Calculated properties

[DD-PBE0 on HSE06 geometries] periclase (magnesium oxide), zinc substituting for magnesium (Zn_{Mg}), charge +1, spin 1/2, about D2h symmetry, nucleus: Zn with 6 O at 2.02 to 2.13 Å, part of the defect, 2.02 Å from the atom with the most spin (remark: the sign means little, as η is near 1): quadrupole coupling eQVzz/h of ⁶⁷Zn = -22.7 MHz
[DD-PBE0 on HSE06 geometries] wurtzite ZnO in P63mc, Li on Zn's site next to Na on Zn's site, charge -1, spin 1/2, about C1 symmetry, nucleus: Zn with 4 O at 1.94 to 2.01 Å, 2.01 Å from the atom with the most spin: quadrupole coupling eQVzz/h of ⁶⁷Zn = 15.0 MHz, net spin on the atom (in its Voronoi cell) = 0.008 electrons
[HSE] rutile SnO2 in P42/mnm, Zn on Sn's site, charge +2, spin 2, about C2v symmetry, nucleus: Zn with 4 O at 1.93 to 2.08 Å, part of the defect, 2.33 Å from the atom with the most spin (remark: a lower, rearranged state exists): quadrupole coupling eQVzz/h of ⁶⁷Zn = -26.5 MHz, field-gradient asymmetry η = 0.16, net spin on the atom (in its Voronoi cell) = 0.006 electrons, net s spin on the atom (in its PAW sphere) = -0.009 electrons, net p spin on the atom (in its PAW sphere) = -0.011 electrons, net d spin on the atom (in its PAW sphere) = 0.025 electrons